Calculated properties

formula, space group, functional, electron effective mass [m_0]
Ba2BN2I, R-3m, DFT (LDA), 0.36